Simulation summary

[optB86b-vdW] Li4PdPt (space group P6/mmm): net magnetic moment = 0.0 μB per atom
[r²SCAN+D4] LaSBr (space group P4/nmm): net magnetic moment = 0.0 μB per atom
[r2SCAN] Ni2YSrP2 (space group P63/mmc, no. 194): net magnetic moment = 0.0 μB per atom
[r2SCAN] AgRhH2 (space group R-3m, no. 166): net magnetic moment = 0.0 μB per atom
[r2SCAN] CdMg3La2 (space group P63/mmc, no. 194): net magnetic moment = 0.1 μB per atom
[r2SCAN] SrLaRh4 (space group F-43m): net magnetic moment = 0.0 μB per atom
[r2SCAN] SnAuTh (space group P63/mmc, no. 194): net magnetic moment = 0.0 μB per atom
[r2SCAN] OsPtO4 (space group Cmmm, no. 65): net magnetic moment = 0.0 μB per atom
[r2SCAN] Al2Rh3La (space group P6/mmm, no. 191): net magnetic moment = 0.0 μB per atom
[r2SCAN] Pb2Hf (space group P6222, no. 180): net magnetic moment = 0.0 μB per atom
[r²SCAN+D4] arsenolite (As4O6) (space group Fd-3m): net magnetic moment = 0.0 μB per atom
[r2SCAN] NpS3 (space group P21/m, no. 11) (remark: the magnetic order is undecided): net magnetic moment = 0.8 μB per atom
[r²SCAN+rVV10] TlAgSe (space group F-43m): net magnetic moment = 0.0 μB per atom
[r²SCAN+rVV10] Ti2Na2Sb2O (space group I4/mmm, no. 139): net magnetic moment = 0.0 μB per atom
[r²SCAN+rVV10] Cu2RbI3 (space group Cmcm, no. 63): net magnetic moment = 0.0 μB per atom
[PBE] Zr2SbI2 (space group P-3m1): net magnetic moment = 0.0 μB per atom
[r²SCAN+rVV10] CsAsH2 (space group P4/mbm, no. 127): net magnetic moment = 0.0 μB per atom
[r2SCAN] ZnBeHf2B (space group Amm2, no. 38): net magnetic moment = 0.0 μB per atom
[rev-vdW-DF2] Cu2KSe2 (space group I4/mmm, no. 139): net magnetic moment = 0.0 μB per atom
[r2SCAN] In3Th4 (space group I-43d, no. 220): net magnetic moment = 0.0 μB per atom
[r²SCAN+rVV10] Nb2CAs MAX phase (space group P63/mmc): net magnetic moment = 0.0 μB per atom
[r²SCAN+rVV10] InPbSbSe3 (space group P3m1, no. 156): net magnetic moment = 0.0 μB per atom
[r²SCAN+rVV10] Cs2SeI6 (space group Fm-3m, no. 225): net magnetic moment = 0.0 μB per atom
[r2SCAN] PbFCl-type CaClF: net magnetic moment = 0.0 μB per atom
[r2SCAN] ZrHfAs (space group I4/mmm, no. 139): net magnetic moment = 0.0 μB per atom
[r2SCAN] VBi2LiO6 (space group R3, no. 146): net magnetic moment = 0.0 μB per atom
[r²SCAN+rVV10] Zr3Te4 (space group P63/m, no. 176): net magnetic moment = 0.0 μB per atom
[r2SCAN] IrScTe (space group F-43m, no. 216): net magnetic moment = 0.0 μB per atom
[r²SCAN+rVV10] PtNa2Br6 (space group P21/c, no. 14): net magnetic moment = 0.0 μB per atom
[r2SCAN] PdLiH2 (space group P4/mmm, no. 123): net magnetic moment = 0.0 μB per atom
[r2SCAN] Sn2MgCaSr2 (space group P-4m2, no. 115): net magnetic moment = 0.0 μB per atom
[r²SCAN+rVV10] Tc4O11F6 (space group P-1): net magnetic moment = 0.0 μB per atom